Calculated properties

Calculations on Sb3Te2S (space group P-3m1) with r2SCAN+rVV10 yield a formation energy of -0.15 eV/atom.
Calculations on MnFe3P2 (space group Pm) with DFT-r2SCAN yield a formation energy of -0.40 eV/atom.